HSE06-D3(BJ)//r2SCAN+rVV10 gives the reaction In(NH2)2* + F* + NH3(g) → In(NH2)3* + HF(g) at a top In atom (originally bonded to 3 O and 3 F) on fluorinated bixbyite In2O3(111), with 3.4 F per nm² (1.78 nm² cell) (remark: not checked against measurements) an energy change on ligand uptake of 0.74 eV.

r2SCAN with half a core hole predicts that an O atom (neighbours Ga at 1.90 Å (which has 4 O), In at 2.13 Å (5 O), In at 2.23 Å (6 O), In at 2.43 Å (6 O)) in amorphous InGaZnO4 of low density (4.75 g/cm³) (defect-free, quenched sample 8, rearranged to a lower form, 1 eV broadening, energy scale calibrated to ZnO's measured peak) (remark: not checked against measurements; a learned potential made the glass) has an O K-edge absorption cross section at the 1st of 3 peaks of 1.17 Mb, a cross section at the 2nd of 3 maxima in the O K-edge NEXAFS of 0.72 Mb and an O K-edge XAS peak height (absolute cross section, 3rd of 3 peaks) of 0.54 Mb.

DD-PBE0 on HSE06 geometries predicts that a carbon-on-oxygen substitution complexed with a sulfur-on-oxygen substitution in monoclinic HfO₂ [P2₁/c] (charge +1, spin 1/2, on the O site with 3 Hf at a mean 2.08 Å and the O site with 3 Hf at a mean 2.08 Å, about C1 symmetry, nucleus: O with 3 Hf at 2.04 to 2.16 Å, 3.93 Å from the atom with the most spin) has a Fermi contact hyperfine coupling a_iso of ¹⁷O of -5.80 MHz, an anisotropic ¹⁷O hyperfine coupling constant b (A∥ = a + 2b) of -3.39 MHz, a ¹⁷O quadrupole coupling constant of 1.08 MHz and a Voronoi spin population of the atom of 0.021 electrons.

optB88-vdW//rev-vdW-DF2 gives the reaction 2/3 Al(CH3)3(g) + MoO2I2(g) → Mo(s) + 2/3 AlI3(g) + 2 CO(g) + 3 H2(g) (remark: this method missed its lab check, putting depositions too far uphill) an E_elec(products) − E_elec(reactants) of 2.99 eV, a free energy change of the reaction at 200 °C, 1 bar of each gas of 0.13 eV, a free energy change of the reaction at 300 °C, 1 bar of each gas of -0.34 eV and a free energy change of the reaction at 400 °C, 1 bar of each gas of -0.82 eV.

ωB97M-V/SMD//B3LYP-D4 predicts that the aqueous cleavage of the Si-O bond of Si(OH)3-OTi(OH)3 (a cluster model of a silicate of Ti) by H3PO4 (3 further explicit waters, etchant at 1 mol/L, associative path) (remark: this method missed its lab check; includes the metal's uptake of water; the metal may hold too few waters; forms with a further bridge, which can be much lower, were left out) has a Gibbs free energy of association of the separated reactants into the reactant complex at 25 °C of -20.8 kJ mol⁻¹, a Gibbs free energy of the first transition state (Si-O bond formation) relative to the separated reactants at 25 °C of 17.1 kJ mol⁻¹, a free energy of the adduct intermediate relative to the isolated reactants at 25 °C of 13.3 kJ mol⁻¹, a relative free energy of TS2 at 25 °C (Si-O cleavage, separated reactants taken as zero) of 37.9 kJ mol⁻¹ and a G(product complex) − G(separated reactants) at 25 °C of 0.4 kJ mol⁻¹.

r2SCAN+rVV10//rev-vdW-DF2 gives SiH₃N(CH₃)₂* → SiH₂N(CH₃)₂* + H* on Si-terminated PtSi(011) (b < a < c) with 15.8 Si nm⁻² preadsorbed (surface cell area 1.58 nm²) (remark: the same calculation in rev-vdW-DF2 missed its lab check on clean surfaces' barriers; the surface itself rearranges; the search may have missed a lower arrangement of the layer) a barrier height from the adsorbed reactant to the transition state of 0.75 eV and a transition-state level on the energy profile, with the gas-phase reactant as zero of -0.41 eV.

r2SCAN ΔSCF on r2SCAN+rVV10 geometries predicts that an Al atom (bonded to 3 N, and to Ir of the surface) of intact adsorbed Al(NMe2)3 on bare Ir(111) surface (adsorbate coverage of 0.98 per nm²) (remark: not checked against measurements) has a core-level Al 2p3/2 binding-energy shift (relative to Al bonded to 3 N in gaseous Al(NMe2)3, after adding the adsorbate-free surface's work function) of -0.65 eV, an initial-state part of the Al 2p3/2 shift (relative to Al bonded to 3 N in gaseous Al(NMe2)3, after adding the adsorbate-free surface's work function) of 1.77 eV and a final-state (screening) part of the Al 2p3/2 shift (relative to Al bonded to 3 N in gaseous Al(NMe2)3, after adding the adsorbate-free surface's work function) of -2.42 eV.

r2SCAN-D4/SMD//B3LYP-D4 gives the Si(GeH₃)(OH)F-GeH₃ + HO₂⁻ reaction in aqueous solution (Si–Ge bond oxidation, SiGe cluster model) (reactants plus 3 explicit H2O, etchant conc. 1 M, multistep oxidative route) (remark: this method missed its lab check; ωB97M-V's barriers for Ge and SiGe are far above those from measured etch rates) a Gibbs energy of activation at 25 °C taken as the largest increase from the reactants or any preceding minimum of 40.6 kJ mol⁻¹ and a base-10 logarithm of the per-bond Eyring rate in s⁻¹ at 25 °C and an etchant concentration of 1 mol L⁻¹ of 5.7.

RPBE gives OH on copper (100) covered by half a monolayer of Cl in fourfold hollow sites (c(2×2) overlayer) (undissociated, 0.99 molecules/nm²) (remark: not checked against measurements) an E_ads (negative for stable adsorption) of -1.82 eV.

r2SCAN-D4/SMD//B3LYP-D4 gives the aqueous cleavage of the Si-O bond of Si(CH3)(OH)2-OSiH3 (a cluster model of a low-k organosilicate) by water (helped by acetic acid) (associative pathway, 3 additional explicit waters, etchant concentration 1 mol/L) (remark: this method missed its lab check) a Gibbs energy of activation at 25 °C taken as the largest increase from the reactants or any preceding minimum of 79.6 kJ mol⁻¹ and a base-10 logarithm of the per-bond Eyring rate in s⁻¹ at 25 °C and an etchant concentration of 1 mol L⁻¹ of -1.2.

HSE06 ΔSCF on r2SCAN+rVV10 geometries predicts that an N atom (bonded to 2 C and Si) of intact adsorbed SiH2(NEt2)2 on bare (-111) surface of monoclinic ZrO₂ (adsorbate coverage of 0.75 per nm²) (remark: its lab check passed, but had no case like this) has a BE(N 1s) relative to E_vac of the surface prior to adsorption (single-line experimental calibration) of 403.10 eV.

LAK on r2SCAN geometries gives an In atom (bonded to 5 O at 2.07 to 2.23 Å) in amorphous indium zinc oxide with an atomic In:Zn ratio of 5:1 (defect-free, melt-quenched sample 4) (remark: such values missed their lab check, which had only other elements; a learned potential made the glass) an indium-115 quadrupolar coupling C_Q of -140 MHz.

ωB97M-V/SMD//B3LYP-D4 gives the first transition state in the aqueous cleavage of the Si-N bond of Si(OSiH3)(NH2)2-NHSiH3 (a cluster model of silicon oxynitride) by HO2⁻ (keeping its O-O bond) (3 further explicit waters, etchant at 1 mol/L, associative path; at this point: Si-O forms) a Wiberg bond index of the Si–N bond to the leaving group of 0.77, a charge of the central Si in Knizia's intrinsic atomic orbital scheme of 1.76 e, an IAO-derived partial atomic charge on the N being displaced of -1.18 e and a Wiberg bond index (WBI) for the incipient Si–O bond of 0.16.

LAK on r2SCAN geometries gives an O atom (bonded to 3 In and 1 Zn at 2.11 to 2.20 Å) in amorphous In-Ga-Zn oxide (In:Ga:Zn = 2:1:1) (defect-free, quenched sample 8) (remark: such values missed their lab check; a learned potential made the glass) a C_Q(¹⁷O) of -0.90 MHz.

RPBE predicts that Ti grain-boundary diffusion in the (11-22)[1-100] symmetric tilt GB of HCP Ru (remark: the same calculation in r2SCAN missed its lab check) has a migration barrier of the Ti_Ru–V_Ru complex in the [1-100] direction of 1.89 eV and a migration barrier of the Ti_Ru–V_Ru complex in the [11-2-3] direction of 1.34 eV.

HSE06-D3(BJ)//r2SCAN+rVV10 gives the reaction N-Si(SiCl3)(NH2)2* + NH3 → N-Si(NH2)3* + SiHCl3 (co-reactant's ligand exchange; following N-H* + Si2Cl6 → N-Si(SiCl3)Cl2* + HCl and then N-Si(SiCl3)Cl2* + NH3 → N-Si(SiCl3)Cl(NH2)* + HCl and then N-Si(SiCl3)Cl(NH2)* + NH3 → N-Si(SiCl3)(NH2)2* + HCl; the grafted Si is bonded to one NH of the surface; SiCl3 = trichlorosilyl) on β-Si3N4(0001) with 6.0 NH2 and 6.0 NH per nm² (1.50 nm² cell) a calculated initial band gap E_g of the thin slab with its surface states of 4.40 eV, a highest occupied level of the slab relative to the vacuum level before the reaction of -5.59 eV, a slab LUMO energy relative to vacuum before the reaction step of -1.18 eV, a calculated thin-slab E_g including surface states after reaction and desorption of any gaseous byproduct of 4.14 eV, a post-reaction HOMO level of the slab relative to E_vac (any gaseous by-product removed) of -5.00 eV and an E_LUMO of the reacted slab vs. vacuum (any gas-phase product removed) of -0.86 eV.

HSE06-D3(BJ)//r2SCAN+rVV10 with a ωB97M-V cluster correction gives the reaction O-H* + Ta(NtBu)(NEtMe)3 → O-Ta(NtBu)(NEtMe)2* + HNEtMe (first ligand exchange) on α-cristobalite SiO₂(101) surface with 4.9 single silanol groups/nm² (1.63 nm² supercell) (remark: not checked against measurements) an energy of adsorption of the unreacted species (exothermic taken as negative) of -1.27 eV, a ΔE_rxn (separated reactants → separated products) of -1.57 eV, a reaction energy from isolated reactants to adsorbed products (before desorption) of -2.05 eV and a desorption energy of the gas-phase product of 0.48 eV.

HSE06 hybrid DFT gives defect complex of an oxygen vacancy and an added hydrogen atom near the a-Al₂O₃/a-SiO₂ heterointerface (distance from interface 1 into the amorphous Al₂O₃: 2.1 Å) (remark: one site in one model; the defect moves or rebonds away from this site; includes a wider rearrangement of the stack; this method missed its lab check) a thermodynamic transition level ε(+1/-1) relative to the valence band maximum of amorphous Al₂O₃ of 4.27 eV.

PBEsol ΔSCF on r2SCAN+rVV10 geometries gives a surface Ga atom (bonded to 3 N, and to O of the adsorbate; 0.1 Å below the adsorbate-free surface's top heavy atom) beside reacted AlMe2(OiPr) (split into C4H10AlO (on Ga and N) and CH3 (on Ga)) on bare (10-10) face of GaN (adsorbate coverage of 1.01 per nm²) (remark: its lab check passed, but had no case like this; other products may be lower) a gallium 2p3/2 core-electron binding energy shift (ΔCEBE) from the same level in the substrate of 0.28 eV.

HSE06 on r2SCAN geometries gives GaAlAs₂ (P-4m2) containing 1.4×10²¹ Te atoms/cm³ in place of 6.25% of the As atoms (non-SOC calculation, ordered alloy host at its undoped r2SCAN lattice constants, periodic neutral impurity array) (remark: not checked against measurements; the sampled k-points may miss some valleys) an E_F − E_C of 0.496 eV.

PBEsol on HSE06 geometries predicts that a titanium-on-silicon substitution complexed with a carbon self-interstitial in 4H-SiC [P6₃mc] (4H polytype, charge -1, spin 1/2, on the quasi-cubic site of Si, about Cs symmetry, nucleus: Ti with 5 C at 1.91 to 2.09 Å, part of the defect, 1.91 Å from the atom with the most spin) (remark: not checked against measurements) has a C_Q(⁴⁷Ti) of -44.4 MHz.

transition-state theory on rev-vdW-DF2//r2SCAN+rVV10 predicts that the ligand transfer F* + SiCl4 → Cl* + SiFCl3, which hands Cl to a top Zr atom (originally bonded to 6 F; already with 2 Cl in place of as many F) on β-ZrF₄(100) slab (1.54 nm² surface cell) (remark: r2SCAN+rVV10 missed its lab check on barriers) has a common logarithm of the reaction frequency per free site in s⁻¹ at 150 °C, gas supplied at 1 Torr of -13.4, a common logarithm of the reaction frequency per free site in s⁻¹ at 250 °C, gas supplied at 1 Torr of -10.7, a common logarithm of the reaction frequency per free site in s⁻¹ at 350 °C, gas supplied at 1 Torr of -8.8, a log10 of the rate coefficient in s⁻¹ for crossing the activation barrier from the adsorbed state, 150 °C of -6.2, a log10 of the rate coefficient in s⁻¹ for crossing the activation barrier from the adsorbed state, 250 °C of -2.7 and a log10 of the rate coefficient in s⁻¹ for crossing the activation barrier from the adsorbed state, 350 °C of -0.4.

LC-ωPBE predicts that a Si₂Ge-back-bonded Ge dangling bond near the interface of SiO₂ with strain-free Si₀.₇₅Ge₀.₂₅(001) (0.9 Å into the Si0.75Ge0.25 from interface 1, total charge 0, reaction: Ge• + HCl → Ge-Cl + H) (remark: one path at one site in one model; the released atom ends up bonded, not free; an end point may not be fully relaxed; more than one step, with one saddle converged; the path dips below its end; the products have a lower arrangement; not checked against measurements) has a reverse barrier of 0.68 eV.

LAK on r2SCAN geometries gives an O atom (bonded to 2 Ga and 1 Zn; 3.60 Å from the defect) at interstitial H (charge -1; as H on metal; nearest metals Ga at 1.6 Å, Zn at 2.0 Å, Ga at 3.1 Å, Zn at 3.1 Å and Zn at 3.2 Å) in amorphous gallium zinc oxide with an atomic Ga:Zn ratio of 5:1 (remark: such values missed their lab check; a learned potential made the glass; usually not the lowest form at this charge; includes a lasting rearrangement of the glass) a C_Q(¹⁷O) of 4.90 MHz.